Simulation summary

GGA-PBEsol gives a pair made of O on the Se site and the W vacancy in 2H-Se2W (2H phase, experimental lattice parameters, -3 charge state, Cs symmetry) an interatomic distance d_O–W from the defect O, averaged over 2 adjacent W atoms of 1.949 Å.